Simulation summary

Rb$_2$CoC$_2$O$_6$ (space group Fdd2, No. 43) by r2SCAN → maximum spin magnetic moment on a single atom 2.660 μB
lanthanum manganese tin oxide La$_2$MnSnO$_6$ (space group C2/m, No. 12) by vdW-DF-cx+U → maximum spin magnetic moment on a single atom 4.556 μB